Calculated properties

amorphous Si70P16Ca14 oxide by r²SCAN+rVV10 (remark: a learned potential made the glass; the cells have voids) => average Born effective charge of Ca 2.34 e, average Born effective charge of O -1.62 e, average Born effective charge of P 3.37 e, average Born effective charge of Si 3.26 e
glassy SnInOx (Sn:In = 58:42) by r²SCAN+rVV10 (remark: a learned potential made the glass) => average Born effective charge of In 3.34 e, average Born effective charge of O -2.10 e, average Born effective charge of Sn 4.05 e
amorphous Hf60Al20Zr14Si6 oxide by r²SCAN+rVV10 (remark: a learned potential made the glass) => average Born effective charge of Al 3.01 e, average Born effective charge of Hf 4.90 e, average Born effective charge of O -2.34 e, average Born effective charge of Si 3.54 e, average Born effective charge of Zr 5.02 e
glassy S0.5Sb0.29Ge0.21 by r²SCAN+rVV10 (remark: a learned potential made the glass) => average Born effective charge of Ge 2.41 e, average Born effective charge of S -1.98 e, average Born effective charge of Sb 1.65 e
glassy Zr0.77Ti0.23Ox by r²SCAN+rVV10 (remark: a learned potential made the glass) => average Born effective charge of O -2.59 e, average Born effective charge of Ti 4.82 e, average Born effective charge of Zr 5.28 e
glassy Si0.67La0.2Al0.13O1.84 by r²SCAN+rVV10 (remark: a learned potential made the glass) => average Born effective charge of Al 2.71 e, average Born effective charge of La 3.82 e, average Born effective charge of O -1.78 e, average Born effective charge of Si 3.24 e
amorphous Sn15Ge12Se73 by r²SCAN+rVV10 (remark: a learned potential made the glass) => average Born effective charge of Ge 2.47 e, average Born effective charge of Se -1.00 e, average Born effective charge of Sn 2.91 e
glassy hafnium zirconium lutetium silicon oxynitride (Zr/(Hf+Zr+Lu+Si) = 0.29, Lu/(Hf+Zr+Lu+Si) = 0.12, Si/(Hf+Zr+Lu+Si) = 0.08, N/(N+O) = 0.29) by r²SCAN+rVV10 (remark: a learned potential made the glass) => average Born effective charge of Hf 4.84 e, average Born effective charge of Lu 3.81 e, average Born effective charge of N -3.15 e, average Born effective charge of O -2.58 e, average Born effective charge of Si 3.46 e, average Born effective charge of Zr 4.90 e
glassy Te-Sb-Ge (28.6 at.% Sb and 14.3 at.% Ge, balance Te) by r²SCAN+rVV10 (remark: a learned potential made the glass) => average Born effective charge of Ge 2.33 e, average Born effective charge of Sb 3.43 e, average Born effective charge of Te -2.30 e
glassy Hf0.6Zr0.33Sr0.07O1.93 by r²SCAN+rVV10 (remark: a learned potential made the glass) => average Born effective charge of Hf 4.95 e, average Born effective charge of O -2.52 e, average Born effective charge of Sr 2.68 e, average Born effective charge of Zr 5.13 e
amorphous Sb15Se85 by r²SCAN+rVV10 (remark: a learned potential made the glass) => average Born effective charge of Sb 2.83 e, average Born effective charge of Se -0.49 e
glassy Te-Ge-S (30 at.% Ge and 20 at.% S, balance Te) by r²SCAN+rVV10 (remark: a learned potential made the glass) => average Born effective charge of Ge 2.31 e, average Born effective charge of S -2.05 e, average Born effective charge of Te -0.53 e
glassy silicon boron aluminum yttrium oxynitride (B/(Si+B+Al+Y) = 0.21, Al/(Si+B+Al+Y) = 0.16, Y/(Si+B+Al+Y) = 0.09, N/(N+O) = 0.47) by r²SCAN+rVV10 (remark: a learned potential made the glass) => average Born effective charge of Al 2.81 e, average Born effective charge of B 2.05 e, average Born effective charge of N -2.22 e, average Born effective charge of O -1.92 e, average Born effective charge of Si 3.22 e, average Born effective charge of Y 3.62 e
glassy Si-N-C (36 at.% N and 25 at.% C, balance Si, 3.017 g/cm3) by r²SCAN+rVV10 (remark: a learned potential made the glass) => average Born effective charge of C -1.13 e, average Born effective charge of N -2.71 e, average Born effective charge of Si 3.27 e
glassy Ge0.39Se0.27S0.22Sb0.12 by r²SCAN+rVV10 (remark: a learned potential made the glass) => average Born effective charge of Ge 2.05 e, average Born effective charge of S -2.25 e, average Born effective charge of Sb 1.96 e, average Born effective charge of Se -2.00 e
glassy Si0.58Al0.32P0.1O1.89 by r²SCAN+rVV10 (remark: a learned potential made the glass) => average Born effective charge of Al 2.72 e, average Born effective charge of O -1.63 e, average Born effective charge of P 3.54 e, average Born effective charge of Si 3.18 e
glassy hafnium strontium oxynitride (Sr/(Hf+Sr) = 0.28, N/(N+O) = 0.29) by r²SCAN+rVV10 (remark: a learned potential made the glass) => average Born effective charge of Hf 4.48 e, average Born effective charge of N -3.02 e, average Born effective charge of O -2.49 e, average Born effective charge of Sr 2.62 e
glassy Al0.38La0.31Hf0.24Zr0.07O1.66 by r²SCAN+rVV10 (remark: a learned potential made the glass) => average Born effective charge of Al 2.83 e, average Born effective charge of Hf 4.73 e, average Born effective charge of La 4.12 e, average Born effective charge of O -2.31 e, average Born effective charge of Zr 4.81 e
glassy InSnZnOx (In:Sn:Zn = 69:21:10) by r²SCAN+rVV10 (remark: a learned potential made the glass) => average Born effective charge of In 3.27 e, average Born effective charge of O -2.13 e, average Born effective charge of Sn 3.97 e, average Born effective charge of Zn 2.16 e
glassy Hf0.32Te0.68O2 by r²SCAN+rVV10 (remark: a learned potential made the glass) => average Born effective charge of Hf 5.11 e, average Born effective charge of O -2.22 e, average Born effective charge of Te 4.12 e
glassy In0.6Ge0.26Sn0.14O1.7 by r²SCAN+rVV10 (remark: a learned potential made the glass) => average Born effective charge of Ge 3.53 e, average Born effective charge of In 3.32 e, average Born effective charge of O -2.04 e, average Born effective charge of Sn 4.02 e
glassy aluminum scandium oxynitride (Sc/(Al+Sc) = 0.15, N/(N+O) = 0.13) by r²SCAN+rVV10 (remark: a learned potential made the glass) => average Born effective charge of Al 2.73 e, average Born effective charge of N -2.25 e, average Born effective charge of O -1.98 e, average Born effective charge of Sc 3.53 e
amorphous As28Ge8Te40Se24 by r²SCAN+rVV10 (remark: a learned potential made the glass) => average Born effective charge of As 1.17 e, average Born effective charge of Ge 2.36 e, average Born effective charge of Se -1.43 e, average Born effective charge of Te -0.35 e
glassy In0.53Ge0.28Ga0.19O1.64 by r²SCAN+rVV10 (remark: a learned potential made the glass) => average Born effective charge of Ga 2.99 e, average Born effective charge of Ge 3.43 e, average Born effective charge of In 3.29 e, average Born effective charge of O -2.00 e